Computed values

crystal, space group, case, method, result
cubic Pt, Fm-3m, "indium replacing platinum at the pure edge (1/2)⟨110⟩ dislocation, Burgers vector b = 1/2⟨110⟩, ξ = ⟨112⟩, glide on (111), linear defect density of 1 per 9.6 Å", DFT (PBEsol), shortest interatomic distance to In at the core 2.66 angstrom; Loewdin partial charge of the indium atom at the dislocation core -0.63 e; core-centre distance of the minimum-energy site 1.4 angstrom; excess Voronoi volume of its most stable site in the clean dislocation core 8.3 %
cubic CdTe, F-43m, "In substituting for Cd at the Cd core of a 30° Shockley partial, Burgers vector 1/6⟨112⟩, line along ⟨110⟩, glide plane (111), core structure: glide set, unreconstructed, one defect per 18.5 Å of line", DFT (r2SCAN), "nearest-neighbor distance of In in bulk, q = +1 2.83 angstrom; Löwdin atomic charge on In in the bulk (q = +1) 0.19 e"
cubic InP, F-43m, "In substituting for P at the P core of a 90° Shockley partial, Burgers vector 1/6⟨112⟩, line along ⟨110⟩, glide plane (111), core structure: glide set, with the double-period reconstruction, one defect per 16.7 Å of line", DFT (r2SCAN), "nearest-neighbor distance of In in bulk, q = +1 2.83 angstrom; Löwdin atomic charge on In in the bulk (q = +1) -0.04 e; Hirshfeld magnetic moment of In in the bulk in charge state +1 0.80 μB"
cubic GaP, F-43m, "In on Ga's site at the P core of the perfect 60° dislocation, Burgers vector 1/2⟨110⟩, line along ⟨110⟩, glide plane (111), core structure: glide set, with a 5/7 ring and a single period, one defect per 15.4 Å of line", DFT (r2SCAN), "nearest-neighbor distance of In in bulk, q = 0 2.50 angstrom; Löwdin atomic charge on In in the bulk (q = 0) 0.32 e; relaxation volume Ω_rel in the bulk for charge state 0 10.0 Å³"